Relaxed structures from a DFT study of Ge on In's site at the P core of the Lomer edge dislocation in InP (F-43m)

They can include metastable forms and reference structures, such as a clean host or a free molecule. Learned potentials proposed many of the starting structures, and made any amorphous part.

The defect in the dipole's cell (GeIn279P280, charge +1), relaxed in r2SCAN:
560
Lattice="20.6708 -20.9767 -2.0937 20.6722 20.9767 2.0832 0 0 16.707" pbc="T T T"
In 20.706 -18.764 -0.005
P 22.861 -17.26 -0.006
P 18.729 -17.211 -0.004
In 21.264 -12.774 -0.005
In 25.397 -12.803 -0.006
In 17.21 -12.647 -0.002
In 13.122 -12.463 -0.015
P 23.348 -11.261 -0.006
P 27.555 -11.346 -0.007
P 19.283 -11.204 -0.004
P 11.023 -11.1 -0.007
P 15.222 -11.113 -0.011
In 8.951 -6.915 0
In 13.093 -6.915 -0.002
In 17.186 -6.835 -0.004
In 21.198 -6.742 -0.005
In 25.356 -6.733 -0.006
In 29.582 -6.651 -0.008
In 33.806 -6.651 -0.009
P 11.022 -5.536 -0.002
P 6.932 -5.435 -0.002
P 15.112 -5.435 -0.003
P 19.124 -5.23 -0.005
P 23.235 -5.225 -0.006
P 27.417 -5.168 -0.007
P 35.973 -5.174 -0.009
P 31.692 -5.055 -0.007
In 9.651 -1.226 -0.002
In 12.39 -1.225 -0.002
In 1.568 -0.767 0
In 5.724 -0.847 0
In 16.315 -0.847 -0.005
In 20.467 -0.768 -0.006
In 24.661 -0.745 -0.004
In 38.7 -0.737 -0.009
In 28.928 -0.612 -0.042
In 34.415 -0.646 -0.02
P 20.235 -20.209 2.084
In 23.127 -15.785 2.083
In 19.008 -15.743 2.084
P 25.282 -14.311 2.082
P 21.114 -14.25 2.083
P 17.118 -14.085 2.084
In 19.296 -9.757 2.085
In 23.364 -9.758 2.083
In 27.549 -9.795 2.081
In 11.023 -9.693 2.085
In 15.213 -9.702 2.079
P 8.922 -8.329 2.084
P 13.121 -8.327 2.084
P 17.267 -8.262 2.082
P 25.453 -8.251 2.082
P 21.313 -8.22 2.083
P 29.622 -8.201 2.081
In 11.022 -4.128 2.087
In 7.064 -4.018 2.088
In 14.979 -4.017 2.086
In 18.893 -3.767 2.084
In 23.009 -3.741 2.083
In 36.131 -3.659 2.077
In 27.268 -3.641 2.07
In 31.696 -3.495 2.074
P 9.071 -2.579 2.086
P 12.972 -2.578 2.086
P 5.256 -2.281 2.088
P 16.787 -2.279 2.084
P 20.877 -2.221 2.082
P 25.041 -2.205 2.083
P 38.345 -2.207 2.079
P 29.373 -2.069 2.053
P 34.025 -2.103 2.074
In 8.505 2.007 2.087
In 13.535 2.007 2.085
In 4.214 2.18 2.088
In 17.825 2.18 2.084
In 21.998 2.21 2.087
In 26.079 2.246 2.096
In 37.289 2.249 2.083
In 29.901 2.787 2.074
In 33.464 2.758 2.078
P 11.021 3.209 2.085
P 6.459 3.612 2.087
P 15.582 3.611 2.085
P 19.849 3.716 2.085
P 23.975 3.763 2.087
P 27.787 4.069 2.089
P 35.574 4.064 2.081
P 31.693 4.475 2.091
In 8.945 8.01 2.086
In 13.102 8.009 2.085
In 17.322 8.17 2.083
In 21.458 8.197 2.081
In 25.524 8.308 2.066
In 29.585 8.533 2.087
P 11.024 9.609 2.086
P 15.164 9.628 2.084
P 19.374 9.71 2.082
P 23.448 9.756 2.073
P 27.484 9.874 2.077
In 25.528 14.146 2.082
In 17.363 14.24 2.084
In 21.518 14.232 2.082
P 19.482 15.75 2.083
P 23.59 15.748 2.083
P 30.576 1.376 4.145
In 20.71 -18.764 4.172
P 22.864 -17.26 4.171
P 18.734 -17.211 4.172
In 21.266 -12.773 4.172
In 25.398 -12.802 4.171
In 17.21 -12.649 4.173
In 13.134 -12.445 4.174
P 23.35 -11.259 4.172
P 27.555 -11.344 4.171
P 19.284 -11.205 4.173
P 11.022 -11.099 4.174
P 15.234 -11.101 4.173
In 8.951 -6.922 4.175
In 13.093 -6.92 4.173
In 17.183 -6.841 4.172
In 21.198 -6.742 4.171
In 25.361 -6.725 4.166
In 29.584 -6.644 4.167
In 33.805 -6.645 4.166
P 11.021 -5.54 4.174
P 6.933 -5.44 4.174
P 15.11 -5.438 4.173
P 19.12 -5.234 4.171
P 23.235 -5.224 4.171
P 27.422 -5.156 4.161
P 35.973 -5.17 4.166
P 31.693 -5.046 4.164
In 9.652 -1.226 4.173
In 12.39 -1.226 4.174
In 1.574 -0.768 4.177
In 5.727 -0.848 4.176
In 16.313 -0.848 4.172
In 20.465 -0.77 4.171
In 24.672 -0.737 4.172
In 38.711 -0.736 4.168
In 28.956 -0.644 4.167
In 34.43 -0.646 4.168
P 7.936 0.617 4.175
P 14.105 0.618 4.173
P 3.756 0.736 4.176
P 18.285 0.736 4.172
P 22.476 0.766 4.173
P 26.69 0.827 4.174
P 36.693 0.828 4.169
P 32.808 1.375 4.163
In 11.021 4.804 4.174
In 6.655 5.104 4.175
In 15.387 5.103 4.173
In 19.584 5.192 4.173
In 23.703 5.234 4.174
In 27.688 5.512 4.18
In 35.692 5.504 4.171
In 31.692 5.836 4.182
P 8.92 6.446 4.175
P 13.122 6.445 4.174
P 17.431 6.665 4.173
P 21.599 6.725 4.172
P 25.591 6.893 4.17
P 29.584 7.135 4.171
P 33.8 7.133 4.168
In 11.023 11.171 4.174
In 15.169 11.179 4.172
In 19.355 11.214 4.17
In 23.426 11.211 4.163
In 27.497 11.281 4.168
P 17.267 12.72 4.172
P 21.408 12.749 4.168
P 25.444 12.719 4.168
P 13.095 12.774 4.174
In 19.707 17.235 4.172
In 23.821 17.21 4.172
P 21.837 18.755 4.172
P 20.235 -20.21 6.259
In 23.127 -15.785 6.26
In 19.008 -15.743 6.26
P 21.114 -14.25 6.26
P 25.282 -14.311 6.259
P 17.118 -14.085 6.261
In 19.296 -9.756 6.26
In 23.368 -9.753 6.259
In 27.55 -9.792 6.258
In 11.024 -9.693 6.264
In 15.213 -9.702 6.267
P 8.922 -8.329 6.265
P 13.122 -8.327 6.263
P 17.267 -8.262 6.264
P 21.314 -8.22 6.26
P 25.457 -8.243 6.258
P 29.623 -8.196 6.258
In 11.021 -4.128 6.261
In 7.064 -4.018 6.261
In 14.978 -4.018 6.261
In 18.891 -3.769 6.259
In 23.008 -3.74 6.259
In 27.259 -3.656 6.258
In 36.132 -3.66 6.256
In 31.698 -3.504 6.257
P 9.071 -2.579 6.261
P 12.971 -2.579 6.261
P 5.256 -2.281 6.263
P 16.786 -2.28 6.26
P 20.875 -2.223 6.259
P 25.041 -2.206 6.259
P 38.347 -2.208 6.255
P 29.364 -2.106 6.257
P 34.028 -2.11 6.256
In 8.506 2.007 6.263
In 13.534 2.007 6.261
In 4.216 2.181 6.264
In 17.824 2.18 6.26
In 21.999 2.212 6.259
In 26.088 2.25 6.258
In 37.294 2.251 6.255
In 29.913 2.755 6.257
In 33.471 2.756 6.257
P 11.021 3.209 6.262
P 6.461 3.612 6.264
P 15.58 3.611 6.261
P 19.847 3.716 6.26
P 23.976 3.764 6.259
P 27.804 4.064 6.258
P 35.578 4.065 6.257
P 31.69 4.464 6.257
In 8.944 8.012 6.263
In 13.099 8.011 6.262
In 17.316 8.174 6.261
In 21.448 8.203 6.26
In 25.502 8.333 6.259
In 29.581 8.535 6.258
P 11.022 9.611 6.263
P 15.16 9.632 6.262
P 19.366 9.714 6.261
P 23.429 9.773 6.259
P 27.48 9.877 6.258
In 25.528 14.14 6.258
In 17.362 14.241 6.26
In 21.521 14.226 6.259
P 19.485 15.746 6.26
P 23.591 15.745 6.259
In 20.706 -18.765 8.348
P 22.861 -17.261 8.348
P 18.729 -17.212 8.348
In 21.265 -12.773 8.348
In 25.398 -12.802 8.347
In 17.21 -12.647 8.347
P 23.349 -11.259 8.346
P 27.555 -11.344 8.346
P 19.283 -11.204 8.349
In 8.951 -6.915 8.349
In 13.093 -6.914 8.349
In 17.187 -6.834 8.349
In 21.199 -6.742 8.348
In 29.584 -6.644 8.348
In 33.805 -6.645 8.347
P 19.124 -5.229 8.349
P 23.236 -5.224 8.347
P 35.972 -5.169 8.347
In 9.652 -1.227 8.349
In 12.39 -1.227 8.349
In 16.313 -0.848 8.349
In 20.465 -0.77 8.348
In 24.672 -0.737 8.345
In 38.711 -0.737 8.342
In 28.956 -0.644 8.347
In 34.43 -0.646 8.345
P 14.105 0.617 8.349
P 18.285 0.735 8.348
P 22.476 0.766 8.346
P 26.69 0.827 8.343
P 36.693 0.827 8.342
In 15.387 5.103 8.35
In 19.584 5.191 8.348
In 23.703 5.233 8.344
In 27.688 5.512 8.336
In 35.693 5.504 8.342
In 31.692 5.836 8.332
P 17.431 6.665 8.349
P 21.599 6.725 8.348
P 25.591 6.893 8.347
P 29.584 7.134 8.345
P 33.801 7.133 8.346
In 27.497 11.282 8.348
P 25.444 12.719 8.349
In 19.708 17.234 8.348
In 23.822 17.21 8.347
P 21.838 18.755 8.348
In 13.123 -12.463 8.362
P 11.023 -11.1 8.355
P 15.223 -11.113 8.357
In 25.362 -6.725 8.35
P 11.022 -5.535 8.35
P 6.932 -5.435 8.351
P 15.112 -5.434 8.35
P 27.422 -5.156 8.354
P 31.693 -5.046 8.351
In 1.574 -0.768 8.352
In 5.728 -0.848 8.351
P 7.937 0.617 8.351
P 3.756 0.736 8.352
P 30.577 1.376 8.368
P 32.808 1.375 8.351
In 11.021 4.804 8.351
In 6.655 5.104 8.352
P 8.921 6.446 8.351
P 13.123 6.446 8.351
In 11.023 11.174 8.351
In 15.168 11.182 8.351
In 19.354 11.216 8.351
In 23.425 11.211 8.355
P 17.265 12.723 8.351
P 21.408 12.749 8.352
P 13.094 12.779 8.351
P 20.225 -20.209 10.436
In 23.126 -15.786 10.436
In 19.006 -15.746 10.436
P 21.112 -14.251 10.436
P 25.281 -14.312 10.435
P 17.121 -14.081 10.438
In 19.296 -9.756 10.437
In 23.365 -9.758 10.435
In 27.549 -9.795 10.435
In 11.023 -9.682 10.437
In 15.217 -9.694 10.437
P 8.922 -8.321 10.44
P 13.124 -8.321 10.438
P 17.271 -8.257 10.438
P 25.454 -8.251 10.434
P 21.314 -8.22 10.436
P 29.623 -8.201 10.434
In 11.022 -4.126 10.439
In 7.064 -4.016 10.439
In 14.979 -4.016 10.439
In 18.894 -3.766 10.437
In 23.009 -3.741 10.435
In 36.13 -3.658 10.436
In 27.268 -3.641 10.446
In 31.696 -3.496 10.441
P 9.072 -2.577 10.439
P 12.972 -2.576 10.44
P 5.256 -2.279 10.44
P 16.787 -2.279 10.438
P 20.878 -2.22 10.438
P 25.042 -2.205 10.434
P 38.343 -2.205 10.432
P 34.024 -2.102 10.439
In 8.505 2.007 10.44
In 13.535 2.007 10.438
In 4.214 2.18 10.441
In 17.825 2.18 10.435
In 21.998 2.21 10.431
In 26.079 2.246 10.421
In 37.289 2.249 10.429
In 29.901 2.787 10.439
In 33.465 2.759 10.435
P 11.021 3.209 10.439
P 6.46 3.611 10.44
P 15.582 3.611 10.438
P 19.849 3.716 10.435
P 23.974 3.763 10.431
P 27.788 4.069 10.427
P 35.574 4.065 10.433
P 31.693 4.474 10.422
In 8.945 8.011 10.439
In 13.102 8.01 10.439
In 17.322 8.171 10.439
In 21.458 8.198 10.438
In 29.585 8.534 10.429
P 11.024 9.61 10.439
P 15.164 9.63 10.438
P 19.374 9.711 10.439
P 23.448 9.756 10.444
P 27.484 9.874 10.439
In 25.528 14.146 10.435
In 17.361 14.243 10.439
In 21.519 14.233 10.438
P 23.59 15.748 10.436
P 19.482 15.75 10.438
P 29.373 -2.069 10.462
In 25.524 8.308 10.451
In 20.7 -18.765 12.525
P 22.856 -17.261 12.524
P 18.721 -17.212 12.525
In 21.265 -12.774 12.525
In 25.397 -12.804 12.524
In 17.21 -12.645 12.526
In 13.131 -12.439 12.527
P 23.349 -11.261 12.524
P 27.555 -11.346 12.523
P 19.284 -11.204 12.526
P 11.025 -11.087 12.528
P 15.232 -11.101 12.526
In 8.951 -6.913 12.528
In 13.093 -6.914 12.527
In 17.187 -6.834 12.526
In 21.198 -6.742 12.525
In 25.356 -6.733 12.522
In 29.582 -6.651 12.523
In 33.806 -6.651 12.522
P 11.022 -5.534 12.528
P 6.932 -5.433 12.528
P 15.112 -5.434 12.527
P 19.124 -5.229 12.525
P 23.235 -5.225 12.524
P 27.417 -5.168 12.523
P 35.973 -5.173 12.521
P 31.692 -5.055 12.521
In 9.652 -1.225 12.527
In 12.39 -1.225 12.528
In 1.567 -0.767 12.53
In 5.725 -0.847 12.529
In 16.316 -0.846 12.527
In 20.468 -0.767 12.527
In 24.662 -0.745 12.522
In 38.699 -0.736 12.52
In 34.414 -0.646 12.534
P 7.935 0.617 12.528
P 14.107 0.618 12.525
P 3.751 0.736 12.53
P 18.289 0.736 12.524
P 22.481 0.768 12.521
P 26.677 0.825 12.511
P 36.675 0.831 12.519
P 32.771 1.397 12.545
In 11.024 4.804 12.528
In 6.655 5.103 12.529
In 15.395 5.101 12.527
In 19.6 5.187 12.527
In 23.723 5.224 12.523
In 27.741 5.475 12.527
In 35.701 5.507 12.511
In 31.674 5.822 12.504
P 8.922 6.445 12.528
P 13.128 6.443 12.527
P 17.443 6.661 12.527
P 21.619 6.718 12.527
P 25.633 6.857 12.545
P 29.589 7.143 12.531
P 33.787 7.11 12.542
In 11.024 11.171 12.528
In 15.17 11.179 12.527
In 19.356 11.214 12.526
In 23.425 11.216 12.525
In 27.498 11.29 12.522
P 17.267 12.72 12.527
P 25.443 12.723 12.524
P 13.096 12.774 12.527
P 21.407 12.752 12.526
In 19.706 17.237 12.526
In 23.821 17.212 12.525
P 21.836 18.756 12.525
In 28.929 -0.612 12.556
P 30.535 1.481 12.644
P 20.226 -20.21 14.614
In 23.125 -15.786 14.613
In 19.006 -15.745 14.614
P 21.111 -14.251 14.613
P 25.281 -14.312 14.612
P 17.12 -14.081 14.615
In 19.296 -9.756 14.615
In 23.365 -9.758 14.612
In 27.548 -9.797 14.611
In 11.023 -9.683 14.619
In 15.217 -9.694 14.616
P 8.922 -8.321 14.617
P 13.124 -8.322 14.616
P 17.271 -8.257 14.615
P 25.453 -8.251 14.612
P 21.314 -8.22 14.613
P 29.623 -8.203 14.611
In 11.021 -4.126 14.617
In 7.064 -4.015 14.617
In 14.979 -4.016 14.616
In 18.892 -3.766 14.614
In 23.006 -3.743 14.612
In 27.252 -3.661 14.611
In 36.133 -3.665 14.61
In 31.694 -3.513 14.611
P 9.071 -2.576 14.616
P 12.972 -2.576 14.617
P 5.255 -2.279 14.618
P 16.787 -2.279 14.614
P 20.877 -2.221 14.613
P 25.038 -2.206 14.612
P 38.341 -2.206 14.609
P 29.358 -2.105 14.61
P 34.019 -2.118 14.61
In 8.505 2.007 14.617
In 13.547 2.008 14.615
In 4.211 2.18 14.618
In 17.852 2.182 14.614
In 22.056 2.214 14.613
In 26.157 2.223 14.612
In 37.281 2.247 14.609
Ge 30.028 2.82 14.612
In 33.497 2.756 14.611
P 11.026 3.209 14.616
P 6.458 3.611 14.617
P 15.599 3.609 14.615
P 19.889 3.711 14.613
P 24.059 3.761 14.613
P 28.002 3.952 14.612
P 35.578 4.082 14.611
P 31.639 4.412 14.61
In 8.945 8.01 14.616
In 13.103 8.009 14.615
In 17.324 8.17 14.614
In 21.459 8.197 14.613
In 25.518 8.324 14.612
In 29.587 8.551 14.611
P 11.024 9.608 14.615
P 15.166 9.628 14.615
P 19.375 9.709 14.614
P 23.442 9.764 14.612
P 27.482 9.884 14.612
In 25.528 14.146 14.612
In 17.363 14.24 14.615
In 21.519 14.233 14.614
P 23.59 15.749 14.613
P 19.482 15.75 14.614
P 30.534 1.48 16.577
P 7.935 0.617 16.706
P 14.107 0.617 16.704
P 3.752 0.736 16.707
P 18.288 0.736 16.704
P 22.48 0.767 16.705
P 26.677 0.824 16.713
P 36.676 0.83 16.699
P 32.772 1.395 16.676
In 11.024 4.804 16.704
In 6.655 5.103 16.705
In 15.395 5.101 16.702
In 19.6 5.187 16.7
In 23.723 5.224 16.702
In 27.74 5.476 16.698
In 35.701 5.507 16.709
In 31.674 5.822 16.717
P 8.921 6.444 16.705
P 13.128 6.443 16.703
P 17.443 6.661 16.702
P 21.619 6.718 16.699
P 25.633 6.858 16.679
P 29.589 7.143 16.692
P 33.787 7.111 16.678
In 11.024 11.169 16.704
In 15.171 11.178 16.703
In 19.356 11.214 16.702
In 23.425 11.216 16.7
In 27.498 11.29 16.702
P 17.267 12.72 16.703
P 25.443 12.723 16.7
P 13.096 12.772 16.704
P 21.407 12.751 16.701
In 19.705 17.237 16.702
In 23.82 17.212 16.702
P 21.835 18.756 16.702
